{"compound": "CMoNNb", "space_group": "No. 160", "method": "PBEsol", "D(E) averaged from about 0.2 eV below to about 0.2 eV above E_F [states/eV per atom]": 0.392, "average Fermi velocity [10⁵ m/s]": 5.183, "G_VRH [GPa]": 86.62, "Hill Young's modulus E_H [GPa]": 237.2, "C11 [GPa]": 501.1, "C12 [GPa]": 256.8}
{"compound": "AuCs3K2Sb2", "space_group": "No. 166", "method": "RS-DDH", "calculated minimum vertical band gap [eV]": 2.217}